Calculated properties

rev-vdW-DF2//r²SCAN+rVV10 gives the reaction Hf* + 4 F* + 3 Ga(NMe2)3(g) → Hf vacancy + HfF(NMe2)3(g) + 3 GaF(NMe2)2(g) at a top Hf atom (originally bonded to 5 F and 1 O) on amorphous HfO₂ film surface carrying 6.7 fluorine atoms per nm² (periodic surface cell, 1.19 nm² in area) (remark: r2SCAN+rVV10 missed its lab check on which materials etch; one patch of a glass that a learned potential made; the surface is metastable, as it has a lower form) an overall reaction energy per removed atom of 4.63 eV. r²SCAN + SOC + Boltzmann transport with a constant mean free path gives AlB2-type TaB2 (P6/mmm) (r2SCAN structure) (remark: not checked against measurements) a relative resistivity change in a transverse magnetic field (orbital effect, averaged over three axes, B times mean free path of 100 T nm) of 0.89 %, a relative resistivity change in a transverse magnetic field (orbital effect, averaged over three axes, B times mean free path of 1000 T nm) of 24 %, a longitudinal Lorentz-force magnetoresistance Δρ/ρ0 (three-axis mean, B × mean free path = 100 T nm) of 0.36 % and a longitudinal Lorentz-force magnetoresistance Δρ/ρ0 (three-axis mean, B × mean free path = 1000 T nm) of 12 %. HSE06 hybrid DFT predicts that an interstitial N₂ molecule in a-InGaZnO of composition In:Ga:Zn = 5:1:6 (average over void-adjacent sites, EF = EC, referenced to gas-phase N₂) (remark: a learned potential made the glass; not checked against measurements; without dispersion) has an energy required to form the defect in charge state 0 of 1.48 eV. r2SCAN meta-GGA gives an In atom (bonded to 7 O; 3.59 Å from the defect) at an O vacancy (charge 0; the missing O was bonded to 3 In; nearest metals In at 1.5 Å, In at 1.8 Å, In at 3.0 Å, In at 3.6 Å and In at 3.7 Å) in In₂O₃ (amorphous) (remark: such values missed their lab check, which had only other elements; a learned potential made the glass) a QCC C_Q for In-115 of -116 MHz and an EFG tensor asymmetry of 0.54. RPBE//rev-vdW-DF2 gives the (102) Rh₂Si surface (Pnma, No. 62) (outer planes as cut: Rh/Rh/Rh/Rh at depths of 0.0/0.4/0.6/0.7 Å, axes: 5.5 × 3.9 × 7.4 Å) (remark: not checked against measurements) a specific surface energy (at mid-range chemical potentials) of 2.3 J/m². r²SCAN+rVV10//rev-vdW-DF2 predicts that the reaction CNH* → CN* + H* on Mo(111) (remark: not checked against measurements) has a ΔE_rxn (species adsorbed separately) of -0.74 eV. scalar-relativistic MP2 gives the Rb–Os pair (neutral atoms, isolated) (lowest potential curve found, separated-atom asymptote set to zero) (remark: not checked against measurements; lacks spin-orbit coupling, which matters here) a V(r = 1.1 Å) of 143.6 eV, a V(r = 1.2 Å) of 91.18 eV, a V(r = 1.3 Å) of 58.29 eV, a V(r = 1.4 Å) of 37.31 eV, a V(r = 1.5 Å) of 23.71 eV and a V(r = 1.6 Å) of 14.62 eV. transition-state theory on r²SCAN+rVV10 gives the reaction Si-H* + MoOF4 → Si-(MoOF4·H)* on silicon (100) surface, 2×1 dimer reconstruction, with one hydrogen atom on each dimer atom (1.18 nm² slab cell, gas phase at 10 Pa) (remark: this method missed its lab check on sticking probabilities; an electron probably moves on adsorption; with estimated vibrations) a log10 of the frequency factor for reaction of the adsorbed molecule in s⁻¹ at 250 °C of 12.6 and a decadic logarithm of the rate coefficient in s⁻¹ for reaction out of the adsorbed state at 250 °C of 2.4. RPBE//r²SCAN+rVV10 gives the etch step (*O)2Si(CH3)2 + HF(g) + HF(g) → (*O)SiF(CH3)2 + *OH + HF(g) (HF breaking the Si-O back bond, with a second HF as the proton's relay) on amorphous SiO2 with 4.1 Si-CH3 per nm² (at the Si that starts bonded to O at 1.64, O at 1.65, C at 1.84 and C at 1.85 Å, whose 1.65 Å bond breaks, 1.45 nm² cell) (remark: not checked against measurements; may include the release of crowding strain; one patch of a glass that a learned potential made; one site of one small amorphous model) a ΔE_rxn with reactants and products at infinite separation of -0.46 eV and an E(adsorbed products) − E(separated reactants) of -0.33 eV. PBE0-D3(BJ) gives the gas-phase reaction TiCpEt3 → TiCpHEt2 + C2H4 (remark: not checked against measurements) a one-step activation enthalpy at 298 K of 140.5 kJ mol⁻¹ and an entropy of activation at 298 K and 1 bar (one step) of -14 J/(mol K). HSE06 on r²SCAN geometries predicts that arsenic-doped germanium (Fd-3m) with a substitutional dopant concentration of 8.1×10²⁰ cm⁻³ (1.85 at.%) (periodically repeated neutral dopants, lattice constants fixed at the undoped r2SCAN values, no SOC, L-point conduction band edge) (remark: this method missed its lab check; the sampled k-points may miss some valleys) has an optical m* for n-type carriers of 0.179 mₑ and a bare plasma frequency ωp of 2.50 eV. r²SCAN on r²SCAN+rVV10 geometries predicts that an N atom (bonded to 2 H and C, and to Al of the surface) of intact adsorbed aniline on OH-terminated amorphous Al₂O₃ (7.2 OH nm⁻²) (adsorbed at an areal density of 0.90/nm²) (remark: one small patch, and a learned potential made the glass; the surface is metastable, as it has a lower form) has a ground-state partial charge on N from Bader analysis of -1.35 e, a Bader charge on N in the core-hole state, including the charge of the hole of -1.29 e and an adsorbate's uptake of Bader electrons in response to core ionisation (overstates the charge transfer) of 0.11. HSE06 hybrid DFT gives O vacancy in the vicinity of the a-SiO₂/a-Al₂O₃ interface (3.0 Å from interface 2 in a-SiO₂, coordinated by 2 Si) (remark: one site in one model; a metastable level; this method missed its lab check; includes rebonding) an E − EV of amorphous Al₂O₃ for the vertical +1 → 0 transition of 5.66 eV, a relaxation energy after the vertical transition from charge +1 to 0 of 3.50 eV, an E − EV of amorphous Al₂O₃ for the vertical 0 → +1 transition of -0.17 eV, a relaxation energy after the vertical transition from charge 0 to +1 of 2.33 eV and an offset ΔQ of the potential energy minima in the configuration coordinate diagram, +1/0 of 15.7 amu^½ Å. optB88-vdW//r²SCAN+rVV10 gives the reaction [C2H5O]* + Hf(MeCp)2Me(OMe) → Me* + [C2H5O]Hf(MeCp)2(OMe) (Hf(MeCp)2Me(OMe) = methoxo(methyl)bis(methylcyclopentadienyl)hafnium) at a full inhibitor layer of ethanol (bound by EtOH → C2H5O* + ½ H2; 5.7 per nm²), less one molecule per cell, on bare Ru(0001) surface (1.57 nm² of surface per supercell) (remark: not checked against measurements; an unconfirmed saddle) a TS energy relative to separated reactants of 0.71 eV and an activation barrier from the adsorbed state of 1.56 eV. LAK gives YHg3 (P63/mmc) (r2SCAN structure) an average Fermi velocity of 7.29 ×10⁵ m/s. r2SCAN meta-GGA predicts that a pair of substitutional Al and Mn atoms on the Cu sublattice of Cu (Fm3̄m, No. 225) (supercell of 108 sites, pair distance 2.65 Å, ideal sites 2.53 Å apart, 4 shared host neighbours) has an Al site moment, m(Al) of 0.01 μB and a Mn site moment, m(Mn) of 3.86 μB.